DFT results

- (101) face of α-cristobalite (SiO$_{2}$) bearing 4.9 single silanols (≡Si–OH) per square nanometre, reaction O-Ge(OMe)3* + H2O → O-Ge(OH)(OMe)2* + MeOH (co-reactant's ligand exchange; following O-H* + Ge(OMe)4 → O-Ge(OMe)3* + MeOH; the grafted Ge is bonded to one O of the surface), slab area 1.63 nm² per cell: rev-vdW-DF2//r2SCAN+rVV10 (remark: r2SCAN+rVV10 missed its lab check on barriers; a higher saddle may lie on the way) ΔE‡ relative to the adsorbed reactants 0.79 eV, E(TS) − E(separated reactants) 0.07 eV, back-reaction barrier from the surface-bound products 0.66 eV, overall barrier E$_{b}$ (biggest climb from any state to a downstream state, up to and including desorption) 0.88 eV